Q: What does r2SCAN give for CsThAu4 (P6/mmm)?
A: The density is 10.94 g cm⁻³, the energy relative to the most stable decomposition products is 15 meV atom⁻¹, the atomisation energy per atom is 3.96 eV/atom and the DOS at EF is 0.58 per eV per atom.

Task: estimate the r2SCAN result for GaRhO3 (R3c).
Answer: density 7.22 g cm⁻³ and atomisation energy per atom 4.83 eV/atom

Q: What does r2SCAN give for Sr5TlGe2 (I4/mcm, No. 140)?
A: The density is 4.66 g cm⁻³ and the atomisation energy per atom is 2.94 eV/atom.

Q: What does r²SCAN+rVV10 give for Ba2TiPoO6 (Fm-3m, No. 225)?
A: The density is 7.12 g cm⁻³, the energy relative to the most stable decomposition products is 16 meV atom⁻¹ and the atomisation energy per atom is 5.63 eV/atom.